the second transition state in the aqueous cleavage of the B-O bond of B(OH)2-OSi(OH)3 (a cluster model of borosilicate glass) by HF, 1 further explicit water, etchant at 1 mol/L, associative path; at this point: H transfer by B3LYP-D4/C-PCM → B-O distance (bond to the leaving group) 1.460 Å, magnitude of the imaginary frequency 210 cm-1
second transition state in the aqueous cleavage of the B-O bond of B(OH)F-OSi(OH)3 (a cluster model of borosilicate glass) by water (helped by NH3), 3 further explicit waters, etchant at 1 mol/L, associative path; at this point: H transfer by B3LYP-D4/C-PCM → B-O distance (bond to the leaving group) 1.449 Å, magnitude of the imaginary frequency 574 cm-1